third transition state in the aqueous cleavage of the Ti-N bond of Ti(OH)3-NHTi(OH)3 (a cluster model of the oxidised surface of a nitride of Ti) by H2O2 (keeping its O-O bond), 3 further explicit waters, etchant at 1 mol/L, a path on which the metal first binds the new group; at this point: H transfer | ωB97M-V/SMD//B3LYP-D4 | Ti-N WBO (bond to leaving group): 0.38 | IAO-derived charge of the titanium center: 1.46 e | IAO charge on the leaving N: -0.92 e